{"compound": "Hf3Zr3Si3P2Se", "space_group": "Cmcm", "method": "r2SCAN", "bulk modulus B [GPa]": 115}